Simulation summary

## Au4Ag3Al [P4/mmm]
PET-OMat-S (machine-learned potential) results
softest optical mode frequency at q = 0 (negative if unstable): 34.29 cm^-1

## VCuAl [P4/nmm, #129]
PET-OMAD-S (machine-learned potential) results
softest optical mode frequency at q = 0 (negative if unstable): 131.9 cm^-1

## Ba3MgGe2 [Ibam]
DFT (PBEsol) results
softest optical mode frequency at q = 0 (negative if unstable): 40.11 cm^-1

## PdNi₄ [I4/mmm, #139]
r2SCAN meta-GGA results
softest optical mode frequency at q = 0 (negative if unstable): 107.9 cm^-1

## Ca₂Pd [P6̄2m, #189]
DFT (PBEsol) results
softest optical mode frequency at q = 0 (negative if unstable): 54.40 cm^-1

## Na₂CdSiSe₄ [I4̄2m, #121]
DFT (PBEsol) results
softest optical mode frequency at q = 0 (negative if unstable): 55.45 cm^-1

## K₂PbSn₂Se₄ [C2/m, #12]
MACE-MPA-0+D3(BJ) (machine-learned potential) results
softest optical mode frequency at q = 0 (negative if unstable): 37.09 cm^-1

## ScZrPtPd [F4̄3m, #216]
DFT (PBEsol) results
softest optical mode frequency at q = 0 (negative if unstable): 48.38 cm^-1

## TaMoN [R3m, #160]
MACE-MPA-0 (machine-learned potential) results
softest optical mode frequency at q = 0 (negative if unstable): 96.76 cm^-1

## In₄GaTe₅ [Immm, #71]
PET-MAD-S 1.6 (machine-learned potential) results
softest optical mode frequency at q = 0 (negative if unstable): 33.47 cm^-1

## Pd₅Ag₄Zn [P4/mmm, #123]
DFT (PBEsol) results
softest optical mode frequency at q = 0 (negative if unstable): 46.15 cm^-1

## Ti₅Co₆Cu [Immm, #71]
DFT (PBEsol) results
softest optical mode frequency at q = 0 (negative if unstable): 121.1 cm^-1

## Sc₃Zn₂Ga [P3̄m1, #164]
PET-MAD-S 1.6 (machine-learned potential) results
softest optical mode frequency at q = 0 (negative if unstable): 84.15 cm^-1

## Au6AgIn2 [P42/mnm]
DFT (PBEsol) results
softest optical mode frequency at q = 0 (negative if unstable): 37.38 cm^-1

## TaW₂Mo₄ [I4mm, #107]
EAM (force field) results
softest optical mode frequency at q = 0 (negative if unstable): 77.26 cm^-1

## Ta₂Mo [P4/nmm, #129]
DFT (PBEsol) results
softest optical mode frequency at q = 0 (negative if unstable): 75.11 cm^-1

## V₂Pd₃ [Cmcm, #63]
MACE-MPA-0 (machine-learned potential) results
softest optical mode frequency at q = 0 (negative if unstable): 81.48 cm^-1

## BeCd₂O₃ [Cmc2₁, #36]
SevenNet-l3i5 (machine-learned potential) results
softest optical mode frequency at q = 0 (negative if unstable): 73.69 cm^-1

## TiFeCuAl [F4̄3m, #216]
EAM (force field) results
softest optical mode frequency at q = 0 (negative if unstable): 184.1 cm^-1

## Pb₅SSe₂Te₂ [C2/m, #12]
PET-MAD-S 1.6 (machine-learned potential) results
softest optical mode frequency at q = 0 (negative if unstable): 23.70 cm^-1

## In2AlNAs2 [P3m1]
PET-MAD-S 1.6 (machine-learned potential) results
softest optical mode frequency at q = 0 (negative if unstable): 51.13 cm^-1

## MoAlSb [I4mm]
SevenNet-0 (machine-learned potential) results
softest optical mode frequency at q = 0 (negative if unstable): 41.75 cm^-1

## Co₄NiCu₂ [R3̄m, #166]
DFT (PBEsol) results
softest optical mode frequency at q = 0 (negative if unstable): 62.80 cm^-1

## Ti₈Nb [I4/mmm, #139]
DFT (PBEsol) results
softest optical mode frequency at q = 0 (negative if unstable): 115.0 cm^-1

## Fe₃Co₃Pt₂Ni₂ [P4mm, #99]
DFT (PBEsol) results
softest optical mode frequency at q = 0 (negative if unstable): 68.56 cm^-1

## YNbO4 [P2/c]
MACE-MPA-0 (machine-learned potential) results
softest optical mode frequency at q = 0 (negative if unstable): 128.5 cm^-1

## ScZrNi₂ [Fm3̄m, #225]
GAM results
softest optical mode frequency at q = 0 (negative if unstable): 118.6 cm^-1

## Ti₂Ni₂Ga [P4/mbm, #127]
DFT (PBEsol) results
softest optical mode frequency at q = 0 (negative if unstable): 115.5 cm^-1

## Co₅GeSi₄ [P4/m, #83]
DFT (PBEsol) results
softest optical mode frequency at q = 0 (negative if unstable): 89.56 cm^-1

## Sr₂ZnNBi [P2₁/m, #11]
DFT (PBEsol) results
softest optical mode frequency at q = 0 (negative if unstable): 46.63 cm^-1

## Cs₂GeCl₄Br₂ [I4/mmm, #139]
AM05 results
softest optical mode frequency at q = 0 (negative if unstable): 37.15 cm^-1

## LaMnRuP2 [I-4m2]
DFT (PBEsol) results
softest optical mode frequency at q = 0 (negative if unstable): 122.5 cm^-1